{"compound": "Al2Ti5C3 MAX phase", "system": "chromium incorporated on the aluminum sublattice, 1/8 substitution", "method": "HSE06", "D(E) averaged from about 0.4 eV below to about 0.4 eV above EF [states/eV per atom]": 0.297, "spin polarization around the Fermi energy [%]": 2.19, "M_tot per cell [μ_B]": 3.588, "highest spin magnetic moment among all atomic sites [μ_B]": 3.957}
{"compound": "CdPb5S6(010)", "space_group": "C2/m", "system": "18.5 Å thin film", "method": "r2SCAN", "calculated electronic band gap [eV]": 0.92}